Mg2La2Li2Si3Ge in C2 by HSE06 hybrid DFT => calculated band gap 0.00 eV